We ran r2SCAN+rVV10 with HSE06 band edges on trigonal BaZnO₂(10-12) with a cubic CsF(100) overlayer, lattice match 2 and found that its valence band offset Ev(CsF) − Ev(BaZnO₂) is -2.47 eV and its conduction band offset Ec(CsF) − Ec(BaZnO₂) is 0.900 eV.
When Ir(001) in contact with rock salt-structured KBr(110) is calculated with r2SCAN+rVV10 with HSE06 band edges, the Schottky barrier to the conduction band is 2.19 eV.
When Fm-3m Ni(111) on R-3c Ga2O3(0001) is calculated with r2SCAN+rVV10, the smallest cross-interface atomic separation is 2.46 angstrom and the interfacial dipole energy is -0.0444 eV.
We ran r2SCAN+rVV10 on Ir(001) on HfSiO4(100) (zircon structure) and found that its interfacial distance is 1.93 angstrom.
We ran r2SCAN+rVV10 on P63/mmc Ti2AlN(0001) on P42/mnm ZnSb2O6(101) and found that its smallest cross-interface atomic separation is 1.91 angstrom and its interfacial dipole energy is -0.979 eV.
When orthorhombic OsP₂(101) with a cubic Si(100) overlayer is calculated with r2SCAN+rVV10 with HSE06 band edges, the valence band offset Ev(Si) − Ev(OsP₂) is 0.346 eV and the conduction band offset Ec(Si) − Ec(OsP₂) is 0.0844 eV.
When R-3c LaAlO3(01-12) on Pbcn Rh2O3(100) is calculated with r2SCAN+rVV10, the smallest cross-interface atomic separation is 1.99 angstrom.
We ran r2SCAN+rVV10 on tetragonal Cu₂CdSiTe₄(001) deposited on orthorhombic Rh₂S₃(100) and found that its work of separation is 1.05 J m⁻², its smallest cross-interface atomic separation is 2.31 angstrom and its interfacial dipole energy is -0.708 eV.
When cubic KMgF₃(110) deposited on tetragonal ZnCN₂(110) is calculated with r2SCAN+rVV10, the work of separation is 0.621 J m⁻², the smallest cross-interface atomic separation is 2.03 angstrom and the interfacial dipole energy is -0.955 eV.
We ran r2SCAN+rVV10 on hexagonal BaTiSi₃O₉(0001) deposited on hexagonal MoS₂(0001) and found that its work of separation is 0.334 J m⁻², its smallest cross-interface atomic separation is 3.04 angstrom and its interfacial dipole energy is 0.178 eV.
When monolayer GeSe on WSi2(110) is calculated with r2SCAN+rVV10, the work of adhesion W_adh for rigid separation is 1.54 J m⁻², the interlayer distance is 2.67 angstrom, the work function Φ of the contact is 4.29 eV and the vacuum level shift on adding the 2D layer is -0.128 eV.
When C1 Fe2 Sc1 Si1 (Cmcm) is calculated with r2SCAN meta-GGA, the maximum atomic magnetic moment μ_max is 1.62 μ_B, the net magnetization is 0.00 T, the magnitude of the spin polarisation P at the Fermi energy is 0.00 % and the energy of the lowest non-ferromagnetic order relative to the ferromagnetic state is -81.5 meV per magnetic atom.
We ran r2SCAN+rVV10 on cubic RbH(100) deposited on cubic Si(100) and found that its smallest cross-interface atomic separation is 1.52 angstrom and its interfacial dipole energy is -1.72 eV.
We ran r2SCAN+rVV10 on cubic SrF₂(111) deposited on cubic GaAs(111)B, lattice match 2 and found that its work of separation is 0.420 J m⁻², its smallest cross-interface atomic separation is 1.93 angstrom and its interfacial dipole energy is -0.689 eV.
We ran r2SCAN+rVV10 with HSE06 band edges on cubic GaN(110) with a rhombohedral CdCl₂(0001) overlayer, lattice match 4 and found that its valence band offset Ev(CdCl₂) − Ev(GaN) is -2.61 eV and its conduction band offset Ec(CdCl₂) − Ec(GaN) is -0.755 eV.
When Fm-3m Rb2S(110) on Fm-3m SnTe(110) is calculated with r2SCAN+rVV10, the work of separation is 0.474 J m⁻², the smallest cross-interface atomic separation is 2.51 angstrom and the interfacial dipole energy is -1.81 eV.
When ThAl (Cmcm) is calculated with r2SCAN meta-GGA (remark: the magnetic order is undecided), the magnetic moment per atom is 0.2 μ_B/atom.
When orthorhombic Cu₂SnTe₃(010) deposited on cubic NaCl(100) is calculated with r2SCAN+rVV10 (remark: this method failed a lab check: work of separation), the work of separation is 0.168 J m⁻².
When Sc2NbMoC3H (R3m) is calculated with r2SCAN meta-GGA, the formation enthalpy is -0.7 eV atom⁻¹.
When cubic CaO(100) with an orthorhombic CaTiO₃(010) overlayer is calculated with r2SCAN+rVV10 with HSE06 band edges, the valence band offset Ev(CaTiO₃) − Ev(CaO) is -0.144 eV and the conduction band offset Ec(CaTiO₃) − Ec(CaO) is -1.53 eV.
When Fm-3m K2Pt(111) on P63/mmc MoTe2(0001) is calculated with r2SCAN+rVV10, the work of separation is 0.292 J m⁻², the smallest cross-interface atomic separation is 3.40 angstrom and the interfacial dipole energy is -1.33 eV.
When cubic Xe(110) deposited on cubic ZnTe(110) is calculated with r2SCAN+rVV10, the work of separation is 0.203 J m⁻², the smallest cross-interface atomic separation is 3.56 angstrom and the interfacial dipole energy is -0.403 eV.
When Al₂O₃ with a TiZr overlayer is calculated with r2SCAN with HSE06 band edges (remark: a learned potential made the glass; doubtful), the Schottky barrier to the valence band is 4.65 eV.
We ran r2SCAN meta-GGA on Cu2 Hf2 O1 Th2 (I4/mmm) and found that its shear elastic modulus is 30 GPa and its E is 81 GPa.
When the 2D heterostructure WS₂/PtTe₂ is calculated with r2SCAN+rVV10, the interlayer binding energy per unit area is 15.9 meV/Å^2, the interlayer distance is 3.59 angstrom and the interface dipole potential step is 0.0310 eV.
We ran r2SCAN+rVV10 on B8 C3 Hf6 Mg1 (P-3m1) and found that its magnetic moment per atom is 0.0 μ_B/atom.
When Fm-3m Au(111) on F-43m GaSb(110), fit 3 is calculated with r2SCAN+rVV10 (remark: this method failed a lab check: work of separation), the work of separation is 1.29 J m⁻².
When In1 Pt3 Sn1 (R-3m) is calculated with r2SCAN meta-GGA, the V/N is 19 Å³ per atom.
We ran r2SCAN+rVV10 with HSE06 band edges on Fm-3m CaF2(110) on Pm-3m SrTiO3(110) and found that its valence band offset Ev(CaF₂) − Ev(SrTiO₃) is -3.03 eV and its conduction band offset Ec(CaF₂) − Ec(SrTiO₃) is 3.12 eV.
We ran r2SCAN+rVV10 on monoclinic TaSb₂(001) deposited on cubic In₂O₃(110) and found that its smallest cross-interface atomic separation is 1.85 angstrom and its interfacial dipole energy is -0.152 eV.
We ran r2SCAN+rVV10 on monoclinic HfO₂(10-1) deposited on orthorhombic BiTaO₄(110) and found that its work of separation is 1.86 J m⁻², its smallest cross-interface atomic separation is 2.04 angstrom and its interfacial dipole energy is -0.520 eV.
When a film of cubic HfC(100) on tetragonal ZnF₂(100) is calculated with r2SCAN+rVV10 with HSE06 band edges (remark: this method failed a lab check: a barrier's change between two metals on one substrate), the Schottky barrier to the conduction band is 0.934 eV and the Schottky barrier to the valence band is 5.22 eV.